## disodium metasilicate [Cmc2₁]
HSE06 results
computed band gap: 5.69 eV

## CuPtPd₂ [Imma]
r2SCAN results
formation energy per atom: -0.08 eV per atom

## FeMnNaH₇ [R3m]
PBE results
density: 2.49 g cm⁻³
energy above the convex hull of competing phases: 144 meV atom⁻¹
cohesive energy E_c: 2.49 eV per atom

## BaSrO2 [R-3m]
r2SCAN+rVV10 results
computed band gap: 2.96 eV

## LiNaTeO₄ [P2/c]
r2SCAN+rVV10 results
formation energy per atom: -1.62 eV per atom

## dicopper sulfide [P4/nmm]
r2SCAN+rVV10 results
density: 5.15 g cm⁻³
energy above the convex hull of competing phases: 77 meV atom⁻¹
cohesive energy E_c: 3.93 eV per atom
measured: Cu2S (phase not stated): cohesive energy = 3.55 eV per atom (heats of formation); Cu2S (rhombic, P21/c): density = 5.6 g/cm³ (288 to 298 K)

## MoBaCsF₆ [F4̄3m]
r2SCAN+U results
magnetization M: 0.33 μB/atom

## VLiO₂F₂ [P2₁/m]
r2SCAN results
density: 3.24 g cm⁻³
energy above the convex hull of competing phases: 9 meV atom⁻¹
cohesive energy E_c: 5.11 eV per atom

## TlAuS2 [P4bm]
r2SCAN results
formation energy per atom: -0.25 eV per atom

## BiBaTeS₂ [C2]
HSE06 results
computed smallest valence-to-conduction band separation at the same k-point: 0.32 eV

## lithium aluminum hexafluoride [C2/m]
r2SCAN results
magnetization M: 0.00 μB/atom

## MnPb₂F₆ [Imm2]
r2SCAN+U results
density: 7.12 g cm⁻³
measured: MnPb2F6 (tetragonal, P42/nbc): density = 7.19 g/cm³ (powder, X-ray density)

## BeCN2 [R3m]
r2SCAN results
optical dielectric constant: 3.50

## Bi₂SnCa₃Li₄ [I4mm]
r2SCAN+rVV10 results
bulk modulus K: 34 GPa

## ThNa₂Ge₂O₇ [P1̄]
r2SCAN results
magnetization M: 0.00 μB/atom

## ScCu₂LuS₄ [P3m1]
HSEsol results
formation energy per atom: -1.55 eV per atom

## CdNaP [P6₃/mmc]
HSE06 results
computed band gap: 0.98 eV

## MgBaLi₂N₂ [P4̄m2]
r2SCAN results
bulk modulus K: 68 GPa

## TaCsB₂O₆ [P1̄]
r2SCAN results
formation energy per atom: -2.74 eV per atom

## CrFeMnS₄ [Imma]
r2SCAN results
formation energy per atom: -0.88 eV per atom

## trilithium niobate [P6₃mc]
PBEsol results
density: 3.33 g cm⁻³

## HgCs₂Te [Fm3̄m]
HSE06 results
computed band gap: 2.43 eV

## Co₆Mn₂MgGe₄ [P6/mmm]
r2SCAN results
atomic volume: 13.4 A^3/atom

## AgKS₂ [P4/mbm]
HSEsol results
atomic volume: 24.2 A^3/atom